DFT results

HSE gives the (0 1 0) face of intermetallic Ca$_2$Ni in Pnma (7.9 Å thick film) a near-Fermi-level density of states (DOS, window half-width ≈ 0.2 eV) of 0.521 states/eV per atom.

GGA-PBEsol gives the (1 0 0) face of YB$_2$C in Pbam (10.0 Å thick film) a near-Fermi-level density of states (DOS, window half-width ≈ 0.2 eV) of 0.203 states/eV per atom.

HISS gives intermetallic CoIn$_8$ in P$\bar{6}$2m a near-Fermi-level density of states (DOS, window half-width ≈ 0.2 eV) of 0.342 states/eV per atom.

HSE predicts that a (001) film of Pt6Cu5Sb (about 12 Å thick (on the ordered crystal's own axes)) has a near-Fermi-level density of states (DOS, window half-width ≈ 0.2 eV) of 0.279 states/eV per atom.

r2SCAN+SOC gives the (110) surface of TiMo3 in Fm-3m (4.4 Å film) (remark: doubtful) a near-Fermi-level density of states (DOS, window half-width ≈ 0.2 eV) of 1.051 states/eV per atom.

OFR2 gives strontium platinum indium antimonide (SrPt$_2$InSb) in P2$_1$/m a near-Fermi-level density of states (DOS, window half-width ≈ 0.2 eV) of 0.527 states/eV per atom.

HSE predicts that the (1 0 0) face of intermetallic Fe$_3$Pt in I4/mmm (9.1 Å thick film) (remark: doubtful: the run may have ended in a false, metastable or unconverged electronic or spin state) has a near-Fermi-level density of states (DOS, window half-width ≈ 0.2 eV) of 0.305 states/eV per atom, a spin polarization near the Fermi level of -29.47 % and a maximum local spin moment of 3.427 Bohr magnetons.

BEEF-vdW gives the (11$\bar{2}$0) face of tantalum molybdenum nitride (TaMoN$_2$) in P$\bar{6}$m2 (7.2 Å thick film) a near-Fermi-level density of states (DOS, window half-width ≈ 0.2 eV) of 0.563 states/eV per atom.

HISS gives the (100) surface of ZrTiAs in I4/mmm (7.5 Å film) a near-Fermi-level density of states (DOS, window half-width ≈ 0.2 eV) of 0.662 states/eV per atom.

r²SCAN predicts that the (100) surface of MgAuZn2 in I4/mmm (10.1 Å film) has a near-Fermi-level density of states (DOS, window half-width ≈ 0.2 eV) of 0.320 states/eV per atom.

HLE17 gives the (1 1 0) face of intermetallic SrNiAl$_2$ in Cmcm (7.7 Å thick film) a near-Fermi-level density of states (DOS, window half-width ≈ 0.2 eV) of 0.462 states/eV per atom.

r²SCAN gives the (11$\bar{2}$0) face of BaGeAs in P$\bar{6}$m2 (13.7 Å thick film) a near-Fermi-level density of states (DOS, window half-width ≈ 0.2 eV) of 0.225 states/eV per atom.

EV93 gives the (1 0 0) face of LaNiGeN in P4/nmm (5.7 Å thick film) a near-Fermi-level density of states (DOS, window half-width ≈ 0.2 eV) of 0.515 states/eV per atom.

HSEsol gives the (0 0 1) face of hafnium niobium nitride (Hf$_4$NbN$_4$) in I4/m (6.8 Å thick film) a near-Fermi-level density of states (DOS, window half-width ≈ 0.2 eV) of 0.365 states/eV per atom.

r²SCAN gives the (110) surface of Heusler ScCu2Ga in Fm-3m (4.3 Å film) a near-Fermi-level density of states (DOS, window half-width ≈ 0.2 eV) of 0.452 states/eV per atom.

r2SCAN+SOC predicts that the (1 0 1) face of intermetallic Ta$_3$WMo$_2$ in P4/mmm (6.1 Å thick film) has a near-Fermi-level density of states (DOS, window half-width ≈ 0.2 eV) of 0.804 states/eV per atom.

r²SCAN gives the (1 1 0) face of intermetallic HfPd$_2$Cu in P4/mmm (7.1 Å thick film) a near-Fermi-level density of states (DOS, window half-width ≈ 0.2 eV) of 0.344 states/eV per atom.

r2SCAN+rVV10 gives intermetallic Ti$_5$Mn$_4$Co in P4/mmm (remark: doubtful) a near-Fermi-level density of states (DOS, window half-width ≈ 0.2 eV) of 0.749 states/eV per atom, a spin polarization near the Fermi level of -64.73 % and a maximum local spin moment of 2.034 Bohr magnetons.

HSE gives the (1 1 0) face of intermetallic FeNi$_5$ in P4/mmm (6.9 Å thick film) a near-Fermi-level density of states (DOS, window half-width ≈ 0.2 eV) of 0.188 states/eV per atom, a spin polarization near the Fermi level of 15.91 % and a maximum local spin moment of 3.417 Bohr magnetons.

r²SCAN predicts that a (001) film of Nb2W (about 10 Å thick, with Mo for the outermost Nb) has a near-Fermi-level density of states (DOS, window half-width ≈ 0.2 eV) of 1.442 states/eV per atom.

r²SCAN predicts that titanium selenide (Ti$_5$Se$_4$) in I4/m has a near-Fermi-level density of states (DOS, window half-width ≈ 0.2 eV) of 0.718 states/eV per atom.

LDA gives the (0 1 0) face of iron arsenide (Fe$_5$As) in Cmmm (17.8 Å thick film) a near-Fermi-level density of states (DOS, window half-width ≈ 0.2 eV) of 0.953 states/eV per atom, a spin polarization near the Fermi level of -5.16 % and a maximum local spin moment of 2.609 Bohr magnetons.

r²SCAN predicts that intermetallic Pt$_3$Cu$_4$ in R3m has a near-Fermi-level density of states (DOS, window half-width ≈ 0.2 eV) of 0.460 states/eV per atom.

GGA-PBEsol predicts that intermetallic Ca$_2$NiCu in R3m has a near-Fermi-level density of states (DOS, window half-width ≈ 0.2 eV) of 0.673 states/eV per atom.

r2SCAN+SOC gives the (10-10) surface of Mg3IrCu2 in P-3m1 (7.6 Å film) (remark: doubtful) a near-Fermi-level density of states (DOS, window half-width ≈ 0.2 eV) of 0.344 states/eV per atom.

r²SCAN predicts that a thin film exposing the (110) face of gold tin antimonide (Au$_3$Sn$_2$Sb) (roughly 13 angstroms thick, using the ordered phase's crystallographic axes, outermost tin atoms replaced by germanium) (remark: doubtful) has a near-Fermi-level density of states (DOS, window half-width ≈ 0.2 eV) of 0.402 states/eV per atom.

vdW-DF3-opt2 predicts that K3Sb2 in C2/c has a near-Fermi-level density of states (DOS, window half-width ≈ 0.2 eV) of 0.795 states/eV per atom.

r²SCAN gives intermetallic Sc$_4$Pt$_2$AuAg in R$\bar{3}$m a near-Fermi-level density of states (DOS, window half-width ≈ 0.2 eV) of 0.629 states/eV per atom.

BEEF-vdW predicts that the (1 0 0) face of Cu$_2$BSe$_3$ in Cmc2$_1$ (5.5 Å thick film) has a near-Fermi-level density of states (DOS, window half-width ≈ 0.2 eV) of 0.697 states/eV per atom.

HSE predicts that the (10-10) surface of La2Fe3 in P-3m1 (10.5 Å film) has a near-Fermi-level density of states (DOS, window half-width ≈ 0.2 eV) of 0.436 states/eV per atom, a spin polarization near the Fermi level of 1.81 % and a maximum local spin moment of 2.875 Bohr magnetons.

mBEEF predicts that the (11-20) surface of CaPdZnGa in R3m (6.5 Å film) has a near-Fermi-level density of states (DOS, window half-width ≈ 0.2 eV) of 0.444 states/eV per atom.

rev-vdW-DF2 predicts that the (0 0 1) face of intermetallic YAl in Cmcm (11.0 Å thick film) has a near-Fermi-level density of states (DOS, window half-width ≈ 0.2 eV) of 0.835 states/eV per atom.